[r2SCAN+rVV10] Ag2InGaTe4 (space group I-4): Bader volume averaged over Ag sites = 25.3 Å³, Bader volume averaged over In sites = 24.6 Å³, Bader volume averaged over Ga sites = 18.2 Å³, Bader volume averaged over Te sites = 40.2 Å³
[r2SCAN] CdAlIO6 (space group P-31c): Bader volume averaged over Cd sites = 14.4 Å³, Bader volume averaged over Al sites = 3.2 Å³, Bader volume averaged over I sites = 8.4 Å³, Bader volume averaged over O sites = 13.3 Å³